Calculated properties

Calculations on the Ta-Mo-Os compound Ta2MoOs (Fm-3m) (-1.5% isotropic strain within the (001) plane) with PBE yield a mean density of states in a window of roughly ±0.2 eV centred on E_F of 0.278 states/eV per atom, a mean Fermi velocity ⟨v_F⟩ of 5.136 10⁵ m/s, an E_strained − E_unstrained of 13.24 meV atom⁻¹ and a mean in-plane stress σ_∥ (positive = tensile) of -8.570 GPa.
Calculations on a sheet of zirconium tin telluride (ZrSnTe4) with PBE yield a mean density of states in a window of roughly ±0.2 eV centred on E_F of 0.344 states/eV per atom.